crystal, symmetry, system, method, remark, result
alpha-cristobalite GeO2, P41212, "(101) surface, 4.1 Å film", SCAN+rVV10, -, conduction band minimum below the vacuum level 4.56 eV
Sc3GeTe2, "Fddd, no. 70", "(001) face, thickness t = 18.0 Å", r2SCAN meta-GGA, -, specific surface energy 1.38 J/m2
SrPbZn2O2S2, "P3m1, no. 156", "two-dimensional crystal, 2-layer stack", rev-vdW-DF2, doubtful, vacuum work function 7.24 eV
K2SCl4Br2, "I4/m, no. 87", "(101) face, thickness t = 17.0 Å", HSE06 hybrid DFT, -, specific surface energy 0.06 J/m2
BaAu2O2, "I4_1/amd, no. 141", "neutral H interstitial (H_i), calculated in a cell of 30 atoms", r2SCAN+D3(BJ), -, M_tot per cell 1 Bohr magnetons; highest spin moment of any atom 0.151 Bohr magnetons
Ca3SnSe4, Cmmm, "neutral O interstitial, 32-atom cell, from the pure elements", r2SCAN meta-GGA, -, energy of formation -0.84 eV
Cr2MnZnF8, C2/m, "(100) surface, 10.2 Å film", r2SCAN meta-GGA, not the ground state, average nearest-neighbour interatomic distance 1.980 Å; film thickness (nucleus to nucleus) 9.142 Å; shortest interatomic contact 1.920 Å
CaAl4O7, C2/c, "Fe substituting for Al (site 2 of 2), 1 in 16", PBEsol+DMFT, -, largest screened d-shell local moment in the paramagnetic phase 4.678 Bohr magnetons; largest instantaneous d-shell moment m_inst 4.708 Bohr magnetons